Calculated properties

AgTa2Sb3 [P-4m2] | PBEsol | density of states within about 0.4 eV of the Fermi energy: 0.485 states/eV per atom
ordered CuGa0.5Al0.5O2 [Pnnm], (001) slab, 7.3 Å film | PBE (remark: doubtful: it includes the strain energy of another functional's geometry) | E_surf: 1.08 J m⁻²
ordered CdS0.5Se0.5 [Pmn21], (100) slab, 6.3 Å film | PBEsol | EA: 4.14 eV
CuInSeS [Cc], (010) surface, 8.0 Å film | PBE | EA: 4.08 eV
NbW2S6, neutral S vacancy (next to 2 Nb and 1 W) in a sheet, 27-atom cell, from the pure elements | PBEsol | ΔE_f: 3.04 eV
MoW5 [Cmmm], (010) slab, 13.5 Å film | PBE | WF: 4.85 eV
ordered Sn0.25Ge0.75 [P3m1], (11-20) slab, 8.3 Å film, hydrogen-capped | PBEsol | distance between the slab's top and bottom atomic planes, not counting H: 6.417 angstrom | closest contact distance among atoms other than hydrogen: 2.453 angstrom
Pd2TeSe3, sheet | PBE | lattice constant a: 5.821 angstrom | b-axis lattice constant: 6.027 angstrom | ⟨d_NN⟩: 2.477 angstrom | distance between the outermost atomic planes: 1.711 angstrom | mean bond length at the Se site for 3-fold coordination: 2.476 angstrom
ZrSSe [P-3m1] | LDA | calculated minimum vertical band gap: 0.989 eV
Ti6CN5 [Cmmm] | r2SCAN | volume per atom: 9.6 Å³ per atom
ordered Zr0.5Ti0.5Si [Pmn21] | MACE-MPA-0 (machine-learned potential) (remark: without LO-TO splitting) | highest-frequency Γ mode without LO–TO splitting: 367 cm⁻¹
Fe3Mo [Fm-3m] | SevenNet-0 (machine-learned potential) | E_form: -0.01 eV atom⁻¹